formula & space group & system & theory & result \\
\hline
trigonal Co$_2$Cu & P$\bar{3}$m1 & (10$\bar{1}$0) surface, 4.3 Å thick film & DFT-PBEsol & work function 4.66 eV \\
orthorhombic ordered Zr$_{0.5}$Ti$_{0.5}$Si$_2$ & F222 & (110) surface, 6.4 Å thick film & DFT (LDA) & density of states within about 0.2 eV of the Fermi level 0.541 states/eV per atom \\
orthorhombic ordered Mg$_{0.5}$Zn$_{0.5}$O & Ama2 & (100) surface, 8.2 Å thick film & DFT-PBE & surface energy 1.28 J/m2 \\
trigonal WAlN$_2$ & P3m1 & - & PET-OMat-S (machine-learned potential) & volume 11.2 Å³/atom \\